Calculations on an O atom (bonded to 3 Ga; 2.84 Å from the defect) at interstitial H (charge +1; as a hydroxyl; nearest metals Ga at 2.4 Å, Ga at 2.5 Å, Ga at 3.0 Å, Ga at 3.3 Å and Ga at 3.4 Å) in amorphous Ga2O3 with LAK on r2SCAN geometries (remark: such values missed their lab check; a learned potential made the glass) yield a nuclear quadrupole coupling constant C_Q of ¹⁷O of 5.67 MHz.
Calculations on an O atom (bonded to 1 In, 1 Ga and 2 Zn; 3.05 Å from the defect) at interstitial H (charge +1; as a hydroxyl; nearest metals Zn at 2.5 Å, Zn at 2.5 Å, Zn at 2.5 Å, In at 2.6 Å and In at 2.7 Å) in amorphous 2:1:2 indium-gallium-zinc oxide with LAK on r2SCAN geometries (remark: such values missed their lab check; a learned potential made the glass; the structure isn't a minimum in HSE06) yield a nuclear quadrupole coupling constant C_Q of ¹⁷O of -1.70 MHz.
With LAK on r2SCAN geometries, we obtain for an O atom (bonded to 4 In; 3.60 Å from the defect) at an O vacancy (charge 0; the missing O was bonded to 3 In and 1 Ga; nearest metals In at 1.7 Å, In at 2.0 Å, Ga at 2.2 Å, In at 2.7 Å and Ga at 3.3 Å) in amorphous InGaO_x (In/Ga = 2/1) (remark: such values missed their lab check; a learned potential made the glass; includes a lasting rearrangement of the glass) a nuclear quadrupole coupling constant C_Q of ¹⁷O of 2.01 MHz.
Calculations on an O atom (bonded to 2 In, 1 Ga and 1 Zn; 3.65 Å from the defect) at interstitial H (charge -1; as a hydroxyl; nearest metals Zn at 2.4 Å, Ga at 2.7 Å, In at 2.8 Å, In at 2.9 Å and Zn at 3.3 Å) in amorphous InGaZnO4 with DFT-r2SCAN (remark: such values missed their lab check; a learned potential made the glass; metals trap two of the electrons, and in HSE06 such forms are almost never as stable as charge +1; includes a lasting rearrangement of the glass) yield a nuclear quadrupole coupling constant C_Q of ¹⁷O of -2.02 MHz and an asymmetry ηQ of the quadrupole coupling tensor of 0.60.
Calculations on an O atom (bonded to 2 In, 1 Ga and 1 Zn; 3.58 Å from the defect) at interstitial H (charge +1; as a hydroxyl; nearest metals Ga at 2.3 Å, Zn at 2.5 Å, In at 2.6 Å, In at 2.9 Å and Ga at 2.9 Å) in amorphous 1:3:6 indium-gallium-zinc oxide with LAK on r2SCAN geometries (remark: such values missed their lab check; a learned potential made the glass) yield a nuclear quadrupole coupling constant C_Q of ¹⁷O of -3.21 MHz.
With r2SCAN with semicore states, we obtain for an O atom (bonded to 4 In at 2.11 to 2.40 Å) in amorphous In2O3 (pristine, quenched model 4) (remark: such values missed their lab check; a learned potential made the glass) a nuclear quadrupole coupling constant C_Q of ¹⁷O of -1.99 MHz.
With HSE06 on r2SCAN geometries, we obtain for an O atom (bonded to 1 Ga and 2 Zn; 3.70 Å from the defect) at an O vacancy (charge 0; the missing O was bonded to 1 In, 1 Ga and 2 Zn; nearest metals In at 1.5 Å, Zn at 2.2 Å, Zn at 2.3 Å, Ga at 2.7 Å and Zn at 3.5 Å) in amorphous 1:1:2 indium-gallium-zinc oxide (remark: such values missed their lab check; a learned potential made the glass) a nuclear quadrupole coupling constant C_Q of ¹⁷O of 4.58 MHz.
With DFT-r2SCAN, we obtain for an O atom (bonded to 4 Zn; 3.16 Å from the defect) at interstitial H (charge -1; as a hydroxyl; nearest metals Zn at 2.4 Å, In at 2.5 Å, Zn at 2.6 Å, In at 2.6 Å and Zn at 2.8 Å) in amorphous In-Zn oxide (In:Zn = 1:3) (remark: such values missed their lab check; a learned potential made the glass; metals trap two of the electrons, and in HSE06 such forms are almost never as stable as charge +1; includes a lasting rearrangement of the glass) a nuclear quadrupole coupling constant C_Q of ¹⁷O of 2.42 MHz and an asymmetry ηQ of the quadrupole coupling tensor of 0.46.
With HSE06 on r2SCAN geometries, we obtain for an O atom (bonded to 1 In and 2 Zn; 3.96 Å from the defect) at an O vacancy (charge +2; the missing O was bonded to 2 In, 1 Ga and 1 Zn; nearest metals Zn at 2.2 Å, Ga at 2.4 Å, In at 2.4 Å, In at 2.6 Å and Zn at 3.5 Å) in amorphous 2:1:1 indium-gallium-zinc oxide (remark: such values missed their lab check; a learned potential made the glass; the sign means little, as η is near 1) a nuclear quadrupole coupling constant C_Q of ¹⁷O of 4.86 MHz.
Calculations on an O atom (bonded to 1 In, 2 Ga and 1 Zn; to 1 In, 1 Ga and 1 Zn without the defect; 3.50 Å from the defect) at an O vacancy holding one H (charge +1; as H on metal; the missing O was bonded to 1 In, 2 Ga and 1 Zn; nearest metals Ga at 2.0 Å, Ga at 2.2 Å, Zn at 2.2 Å, In at 2.6 Å and Ga at 2.9 Å) in amorphous In-Ga-Zn oxide (In:Ga:Zn = 2:3:1) with DFT-r2SCAN (remark: such values missed their lab check; a learned potential made the glass; includes a lasting rearrangement of the glass; the sign means little, as η is near 1) yield a nuclear quadrupole coupling constant C_Q of ¹⁷O of -2.68 MHz and an asymmetry ηQ of the quadrupole coupling tensor of 0.97.
Calculations on an O atom (bonded to 1 In and 2 Ga; 3.04 Å from the defect) at an O vacancy holding two H (charge +2; as one H on metal and a hydroxyl; the missing O was bonded to 1 In and 2 Ga; nearest metals Ga at 1.7 Å, Ga at 2.2 Å, In at 2.4 Å, In at 3.2 Å and Ga at 3.4 Å) in amorphous InGaO_x (In/Ga = 3/1) with DFT-r2SCAN (remark: such values missed their lab check; a learned potential made the glass; includes a lasting rearrangement of the glass) yield a nuclear quadrupole coupling constant C_Q of ¹⁷O of 3.33 MHz and an asymmetry ηQ of the quadrupole coupling tensor of 0.26.
Calculations on an O atom (bonded to 1 In and 2 Ga; 2.70 Å from the defect) at an O vacancy (charge 0; the missing O was bonded to 4 Ga; nearest metals Ga at 1.8 Å, Ga at 2.1 Å, Ga at 2.3 Å, Ga at 2.3 Å and Ga at 3.2 Å) in amorphous In-Ga oxide (In:Ga = 1:2) with DFT-r2SCAN (remark: such values missed their lab check; a learned potential made the glass) yield a nuclear quadrupole coupling constant C_Q of ¹⁷O of 5.16 MHz and an asymmetry ηQ of the quadrupole coupling tensor of 0.66.
Calculations on an O atom (bonded to 2 Ga and 1 Zn; 3.31 Å from the defect) at an O vacancy holding one H (charge +1; as H on metal; the missing O was bonded to 3 Ga; nearest metals Ga at 1.8 Å, Ga at 2.0 Å, Ga at 2.3 Å, Ga at 3.3 Å and Zn at 3.4 Å) in amorphous GaZnO_x (Ga/Zn = 2/1) with DFT-r2SCAN (remark: such values missed their lab check; a learned potential made the glass) yield a nuclear quadrupole coupling constant C_Q of ¹⁷O of 5.19 MHz and an asymmetry ηQ of the quadrupole coupling tensor of 0.43.
Calculations on an O atom (bonded to 2 In and 1 Zn; 3.76 Å from the defect) at interstitial H (charge +1; as a hydroxyl; nearest metals Zn at 2.5 Å, In at 2.5 Å, Zn at 2.7 Å, In at 2.8 Å and Ga at 3.5 Å) in amorphous In-Ga-Zn oxide (In:Ga:Zn = 3:1:2) with HSE06 on r2SCAN geometries (remark: such values missed their lab check; a learned potential made the glass; includes a lasting rearrangement of the glass) yield a nuclear quadrupole coupling constant C_Q of ¹⁷O of 5.73 MHz.
Calculations on an O atom (bonded to 2 In and 2 Ga; to 1 In and 2 Ga without the defect; 2.61 Å from the defect) at an O vacancy (charge +2; the missing O was bonded to 2 In and 1 Ga; nearest metals Ga at 2.5 Å, In at 2.5 Å, In at 2.6 Å, Ga at 2.7 Å and In at 3.4 Å) in amorphous InGaO_x (In/Ga = 1/1) with HSE06 on r2SCAN geometries (remark: such values missed their lab check; a learned potential made the glass; the sign means little, as η is near 1) yield a nuclear quadrupole coupling constant C_Q of ¹⁷O of -2.75 MHz.
Calculations on an O atom (bonded to 2 In and 2 Ga; 2.77 Å from the defect) at interstitial H (charge -1; as H on metal; nearest metals Ga at 1.6 Å, Ga at 2.2 Å, Ga at 3.2 Å, Ga at 3.3 Å and In at 3.4 Å) in amorphous 1:4:1 indium-gallium-zinc oxide with HSE06 on r2SCAN geometries (remark: such values missed their lab check; a learned potential made the glass; usually not the lowest form at this charge; includes a lasting rearrangement of the glass) yield a nuclear quadrupole coupling constant C_Q of ¹⁷O of -1.83 MHz.
Calculations on an O atom (bonded to 3 In and 1 Ga at 1.85 to 2.34 Å) in amorphous 5:1:3 indium-gallium-zinc oxide (pristine, quenched model 1) with r2SCAN with semicore states (remark: such values missed their lab check; a learned potential made the glass) yield a nuclear quadrupole coupling constant C_Q of ¹⁷O of 2.51 MHz.
Calculations on an O atom (bonded to 2 Ga and 1 Zn; to 1 Ga and 2 Zn without the defect; 3.41 Å from the defect) at interstitial H (charge -1; as a hydroxyl; nearest metals Ga at 2.4 Å, Ga at 2.4 Å, Zn at 2.9 Å, Ga at 2.9 Å and Ga at 3.3 Å) in amorphous GaZnO_x (Ga/Zn = 5/1) with HSE06 on r2SCAN geometries (remark: such values missed their lab check; a learned potential made the glass; metals trap two of the electrons, and in HSE06 such forms are almost never as stable as charge +1) yield a nuclear quadrupole coupling constant C_Q of ¹⁷O of 5.25 MHz.
Calculations on an O atom (bonded to 1 In, 2 Ga and 1 Zn; to 1 In and 2 Ga without the defect; 2.99 Å from the defect) at an O vacancy holding one H (charge -1; as H on metal; the missing O was bonded to 2 In and 1 Zn; nearest metals In at 2.0 Å, Zn at 2.3 Å, In at 2.5 Å, Ga at 2.8 Å and Ga at 3.4 Å) in amorphous 3:2:1 indium-gallium-zinc oxide with LAK on r2SCAN geometries (remark: such values missed their lab check; a learned potential made the glass; it may ionize in a larger cell; metals trap two of the electrons, and in HSE06 such forms are almost never as stable as charge +1) yield a nuclear quadrupole coupling constant C_Q of ¹⁷O of 2.21 MHz.
Calculations on an O atom (bonded to 3 Ga; 2.85 Å from the defect) at an O vacancy holding one H (charge +1; as H on metal; the missing O was bonded to 2 In and 2 Zn; nearest metals Zn at 1.8 Å, In at 2.2 Å, Zn at 2.6 Å, In at 3.1 Å and Ga at 3.1 Å) in amorphous 3:1:1 indium-gallium-zinc oxide with HSE06 on r2SCAN geometries (remark: such values missed their lab check; a learned potential made the glass) yield a nuclear quadrupole coupling constant C_Q of ¹⁷O of 6.22 MHz.
With HSE06 on r2SCAN geometries, we obtain for an O atom (neighbours Ga at 1.85 Å (which has 4 O), Zn at 1.96 Å (3 O), Zn at 1.99 Å (3 O), Zn at 1.99 Å (4 O); 2.73 Å from the defect) at an O vacancy holding one H (charge +1; as H on metal; the missing O was bonded to 1 Ga and 3 Zn; nearest metals Ga at 1.7 Å, Zn at 1.9 Å, Zn at 2.5 Å, Zn at 2.6 Å and Zn at 3.2 Å) in amorphous In-Ga-Zn oxide (In:Ga:Zn = 1:1:4) (remark: such values missed their lab check; a learned potential made the glass; includes a lasting rearrangement of the glass) a nuclear quadrupole coupling constant C_Q of ¹⁷O of -2.20 MHz and an asymmetry ηQ of the quadrupole coupling tensor of 0.37.
Calculations on an O atom (bonded to 2 In and 2 Zn; 3.57 Å from the defect) at an O vacancy holding one H (charge +1; as H on metal; the missing O was bonded to 4 In; nearest metals In at 2.1 Å, In at 2.1 Å, In at 2.4 Å, In at 2.5 Å and In at 3.6 Å) in amorphous In-Zn oxide (In:Zn = 1:1) with LAK on r2SCAN geometries (remark: such values missed their lab check; a learned potential made the glass; the sign means little, as η is near 1) yield a nuclear quadrupole coupling constant C_Q of ¹⁷O of 3.09 MHz.
With LAK on r2SCAN geometries, we obtain for an O atom (bonded to 3 In; 2.97 Å from the defect) at interstitial H (charge -1; as H on metal; nearest metals In at 1.9 Å, In at 2.0 Å, In at 2.7 Å, In at 2.9 Å and In at 3.4 Å) in amorphous InZnO_x (In/Zn = 5/1) (remark: such values missed their lab check; a learned potential made the glass; usually not the lowest form at this charge; includes a lasting rearrangement of the glass) a nuclear quadrupole coupling constant C_Q of ¹⁷O of 4.23 MHz.
Calculations on an O atom (bonded to 2 In and 1 Zn; 3.67 Å from the defect) at interstitial H (charge -1; as H on metal; nearest metals In at 1.9 Å, In at 2.0 Å, Ga at 2.8 Å, In at 3.0 Å and In at 3.1 Å) in amorphous In-Ga-Zn oxide (In:Ga:Zn = 4:1:1) with HSE06 on r2SCAN geometries (remark: such values missed their lab check; a learned potential made the glass; usually not the lowest form at this charge) yield a nuclear quadrupole coupling constant C_Q of ¹⁷O of 5.67 MHz.
Calculations on an O atom (bonded to 2 In and 1 Zn; 3.48 Å from the defect) at an O vacancy (charge 0; the missing O was bonded to 3 In and 1 Zn; nearest metals In at 1.7 Å, Zn at 1.8 Å, In at 2.2 Å, In at 3.0 Å and In at 3.3 Å) in amorphous InZnO_x (In/Zn = 2/1) with HSE06 on r2SCAN geometries (remark: such values missed their lab check; a learned potential made the glass; it may ionize in a larger cell) yield a nuclear quadrupole coupling constant C_Q of ¹⁷O of 3.17 MHz.
Calculations on an O atom (bonded to 2 In, 1 Ga and 1 Zn; 2.70 Å from the defect) at interstitial H (charge -1; as H on metal; nearest metals Zn at 1.7 Å, In at 2.0 Å, Ga at 2.5 Å, Zn at 3.0 Å and In at 3.1 Å) in amorphous 4:2:3 indium-gallium-zinc oxide with HSE06 on r2SCAN geometries (remark: such values missed their lab check; a learned potential made the glass; usually not the lowest form at this charge; includes a lasting rearrangement of the glass) yield a nuclear quadrupole coupling constant C_Q of ¹⁷O of -2.86 MHz.
With LAK on r2SCAN geometries, we obtain for an O atom (bonded to 2 In and 2 Zn; 2.74 Å from the defect) at an O vacancy holding two H (charge 0; as two H on metals; the missing O was bonded to 1 In and 2 Zn; nearest metals Zn at 2.2 Å, In at 2.2 Å, Zn at 2.4 Å, In at 2.9 Å and Zn at 3.2 Å) in amorphous 2:1:3 indium-gallium-zinc oxide (remark: such values missed their lab check; a learned potential made the glass) a nuclear quadrupole coupling constant C_Q of ¹⁷O of 2.99 MHz.
Calculations on an O atom (bonded to 4 In at 2.09 to 2.45 Å) in amorphous 5:1:6 indium-gallium-zinc oxide (pristine, quenched model 3) with LAK on r2SCAN geometries (remark: such values missed their lab check; a learned potential made the glass) yield a nuclear quadrupole coupling constant C_Q of ¹⁷O of -2.26 MHz.
Calculations on an O atom (bonded to 2 In and 1 Ga at 1.86 to 2.12 Å) in amorphous 2:2:1 indium-gallium-zinc oxide (pristine, quenched model 1) with DFT-r2SCAN (remark: such values missed their lab check; a learned potential made the glass) yield a nuclear quadrupole coupling constant C_Q of ¹⁷O of 5.52 MHz and an asymmetry ηQ of the quadrupole coupling tensor of 0.25.
Calculations on an O atom (bonded to 4 Zn; 2.60 Å from the defect) at interstitial H (charge -1; as H on metal; nearest metals Ga at 1.6 Å, Zn at 2.0 Å, Zn at 2.8 Å, Zn at 2.9 Å and Zn at 3.1 Å) in amorphous GaZnO_x (Ga/Zn = 1/5) with DFT-r2SCAN (remark: such values missed their lab check; a learned potential made the glass; usually not the lowest form at this charge; includes a lasting rearrangement of the glass) yield a nuclear quadrupole coupling constant C_Q of ¹⁷O of 1.97 MHz and an asymmetry ηQ of the quadrupole coupling tensor of 0.65.